First-principles data

A surface Ru atom (bonded to 6 Al and 4 Ru, and to F of the adsorbate; 0.1 Å above the adsorbate-free surface's top heavy atom) beside intact adsorbed CF3 on bare RuAl(110) surface (at a coverage of 1.00/nm²) was studied in PBEsol ΔSCF on r2SCAN+rVV10 geometries (remark: its lab check passed, but had no case like this; at best metastable, as a reacted form is lower), where its core-level Ru 3d5/2 binding-energy shift (relative to the substrate's own line) equals -0.05 eV.